Calculated properties

Q: What does r²SCAN+rVV10 give for Li2HgGeSe4 (space group #121)?
A: The vibrational free energy (50 K) is 34 meV/atom, the vibrational free energy (100 K) is 28 meV/atom, the vibrational free energy (200 K) is 6 meV/atom, the vibrational free energy (298 K) is -26 meV/atom, the vibrational free energy (600 K) is -166 meV/atom and the vibrational free energy (1000 K) is -411 meV/atom.

Q: What does r²SCAN+rVV10 give for Bi4MgTe7 (space group #164)?
A: The vibrational free energy (50 K) is 15 meV/atom, the vibrational free energy (100 K) is 6 meV/atom, the vibrational free energy (200 K) is -27 meV/atom, the vibrational free energy (298 K) is -71 meV/atom, the vibrational free energy (600 K) is -253 meV/atom and the vibrational free energy (1000 K) is -554 meV/atom.

Task: estimate the r2SCAN result for U2RuC2 (space group I4/mmm).
Answer: vibrational free energy (50 K) 46 meV/atom, vibrational free energy (100 K) 42 meV/atom, vibrational free energy (200 K) 26 meV/atom, vibrational free energy (298 K) 1 meV/atom, vibrational free energy (600 K) -116 meV/atom and vibrational free energy (1000 K) -329 meV/atom

Task: estimate the r2SCAN result for SrAc2H4S2 (space group I4/mmm).
Answer: vibrational free energy (50 K) 81 meV/atom, vibrational free energy (100 K) 78 meV/atom, vibrational free energy (200 K) 65 meV/atom, vibrational free energy (298 K) 46 meV/atom, vibrational free energy (600 K) -47 meV/atom and vibrational free energy (1000 K) -222 meV/atom

Task: estimate the r2SCAN result for PtSnSe (space group #198).
Answer: vibrational free energy (50 K) 27 meV/atom, vibrational free energy (100 K) 23 meV/atom, vibrational free energy (200 K) 2 meV/atom, vibrational free energy (298 K) -29 meV/atom, vibrational free energy (600 K) -170 meV/atom and vibrational free energy (1000 K) -417 meV/atom

Task: estimate the r2SCAN result for BaBe2N2 (space group #140).
Answer: vibrational free energy (50 K) 90 meV/atom, vibrational free energy (100 K) 88 meV/atom, vibrational free energy (200 K) 80 meV/atom, vibrational free energy (298 K) 65 meV/atom, vibrational free energy (600 K) -10 meV/atom and vibrational free energy (1000 K) -161 meV/atom

Task: estimate the r²SCAN+rVV10 result for zinc blende ZnPo.
Answer: vibrational free energy (50 K) 18 meV/atom, vibrational free energy (100 K) 10 meV/atom, vibrational free energy (200 K) -21 meV/atom, vibrational free energy (298 K) -63 meV/atom, vibrational free energy (600 K) -237 meV/atom and vibrational free energy (1000 K) -528 meV/atom

Q: What does r2SCAN give for K2(HF)4(HF2)F (space group P21/c)?
A: The vibrational free energy (50 K) is 123 meV/atom, the vibrational free energy (100 K) is 120 meV/atom, the vibrational free energy (200 K) is 107 meV/atom, the vibrational free energy (298 K) is 86 meV/atom, the vibrational free energy (600 K) is -7 meV/atom and the vibrational free energy (1000 K) is -178 meV/atom.

Q: What does r2SCAN give for PdSn4 (space group #68)?
A: The vibrational free energy (50 K) is 17 meV/atom, the vibrational free energy (100 K) is 9 meV/atom, the vibrational free energy (200 K) is -21 meV/atom, the vibrational free energy (298 K) is -63 meV/atom, the vibrational free energy (600 K) is -237 meV/atom and the vibrational free energy (1000 K) is -528 meV/atom.

Q: What does r2SCAN give for Sm(OH)2Cl (space group Pnma)?
A: The vibrational free energy (50 K) is 136 meV/atom, the vibrational free energy (100 K) is 134 meV/atom, the vibrational free energy (200 K) is 124 meV/atom, the vibrational free energy (298 K) is 108 meV/atom, the vibrational free energy (600 K) is 27 meV/atom and the vibrational free energy (1000 K) is -130 meV/atom.

Q: What does r²SCAN+rVV10 give for Ag2CdGeTe3Se (space group #8)?
A: The vibrational free energy (50 K) is 19 meV/atom, the vibrational free energy (100 K) is 10 meV/atom, the vibrational free energy (200 K) is -21 meV/atom, the vibrational free energy (298 K) is -64 meV/atom, the vibrational free energy (600 K) is -239 meV/atom and the vibrational free energy (1000 K) is -530 meV/atom.

Q: What does r2SCAN give for cubic Laves phase ZrMo2?
A: The vibrational free energy (50 K) is 33 meV/atom, the vibrational free energy (100 K) is 30 meV/atom, the vibrational free energy (200 K) is 14 meV/atom, the vibrational free energy (298 K) is -13 meV/atom, the vibrational free energy (600 K) is -139 meV/atom and the vibrational free energy (1000 K) is -366 meV/atom.